Ir3Si (Pm-3m); SevenNet-l3i5 (machine-learned potential); bulk modulus 346 GPa